First-principles data

ZrMo3S5Te3 (#156)
functional: LDA
density of states within about 0.4 eV of the Fermi level: 0.309 states/eV per atom
largest spin moment on one atom: 0.004 μB

HfGe (#225)
functional: LDA
density of states within about 0.4 eV of the Fermi level: 0.270 states/eV per atom